Calculated properties

r²SCAN+rVV10 predicts that a near-interface V_S–F defect in an a-HfO2/ML WS2 stack (defect depth 1.5 Å from interface 1, host monolayer WS2) (remark: one site in one model; a metastable level in HSE06; the same calculation in HSE06 missed its lab check) has a thermodynamic charge transition level ε(0/-1) relative to the valence band maximum of monolayer WS2 of 1.56 eV.